DFT results

GaAs (F-43m), Cu on Ga's site at the Ga core of the 30° Shockley partial, Burgers vector 1/6⟨112⟩, line along ⟨110⟩, glide plane (111), core structure: glide set, with its core atoms paired along the line, one defect per 16.0 Å of line by HSE06 on r2SCAN geometries (remark: the same calculation in r2SCAN missed its lab check in Si) => binding energy to the dislocation (positive if they attract, Fermi level at mid-gap, charge 0 at the core and -2 in the bulk) 0.90 eV, binding energy to the dislocation (positive if they attract, charge 0) 1.66 eV, binding energy to the dislocation (positive if they attract, charge -2) -0.03 eV
Hf(NEt2)4 adsorbed on dried amorphous SiO2, with strained, exposed Si and 1.4 free OH per nm², undissociated, 0.34 molecules/nm² by r2SCAN+rVV10 (remark: this method missed its lab check; one small patch, and a learned potential made the glass; the surface is metastable, as it has a lower form; at best metastable, as a reacted form is lower in r2SCAN+rVV10) => adsorption energy (negative if bound) -1.64 eV
Sc adatom on a free-standing 1H-TaS$_{2}$ monolayer with a V_S2 column vacancy (top and bottom S of the same column missing) by r2SCAN+rVV10 on rev-vdW-DF2 geometries (remark: not checked against measurements; noisy, as this method makes the sheet falsely magnetic) => barrier to pass through the sheet from where it lands 2.87 eV
HfZrO4 (Pc), C on O's site next to F on O's site, an ordered alloy, in its lowest form at each charge by DD-r2SCAN (remark: not checked against measurements) => relaxation volume (charge -2, Fermi level at the valence band top) 10.6 Å³, relaxation volume (charge -2, Fermi level at the conduction band bottom) 6.3 Å³